Calculations on an orthorhombic CaAlRhO₄(101) slab (Pnma) with DFT-r2SCAN yield a surface energy of 1.8 J/m2.
With DFT-r2SCAN, we obtain for the (001) surface of LuSBr (Pmmn) a surface energy of 0.0 J/m2.
Calculations on an orthorhombic MnFe₂B(011) slab (Pnma) with DFT-r2SCAN yield a surface energy of 2.5 J/m2.
With DFT-r2SCAN, we obtain for a trigonal Ru₃BeO(0001) slab (P3m1) a surface energy of 1.8 J/m2.